According to DFT-PBEsol, Hf₄SnC₂As (P-6m2) has a density of states within about 0.2 eV of the Fermi energy of 0.256 states/eV per atom.

According to v2-sregTM, UIr₂Ge₂ (I4/mmm) ((001) plane strained biaxially by +2%) (remark: not the ground state) has a density of states within about 0.2 eV of the Fermi energy of 1.352 states/eV per atom, a spin polarization near the Fermi level of 66.30 % and a largest local magnetic moment (spin contribution) of 2.233 μ_B.